GFN1-xTB (tight binding) predicts that SnGe3Si8 (space group No. 1) has an ω_max(Γ) of the simulation cell of 463.9 cm⁻¹ and an energy relative to the composition-weighted average of GeSi2 and SnSi2 in their C2/m forms of -37.00 meV atom⁻¹. SevenNet-0 (machine-learned potential) gives IrRuNi2Cu4Al8 (space group No. 71) an ω_max(Γ) of the simulation cell of 355.9 cm⁻¹ and an energy relative to the composition-weighted average of RuNiCu2Al4 and IrNiCu2Al4 in their Cmmm forms of -3.572 meV atom⁻¹.